| formula | space group | system | functional | remark | valence band maximum below the vacuum level [eV] |
|---|---|---|---|---|---|
| ZrAsBr | P3m1, No. 156 | nanosheet, 2-layer | DFT-LDA | doubtful | 5.0 |
| BiSbTe3 | R3m | sheet, 3 layers | PBE+D3(BJ) | doubtful | 4.8 |
| α-potassium hydrogen difluoride | I4/mcm, No. 140 | (100) surface plane, 13.7 Å thick film | DFT (PBE) | - | 8.0 |
| MgLiP | P-62m | (10-10) surface, 22.7 Å film | DFT (PBEsol) | - | 3.9 |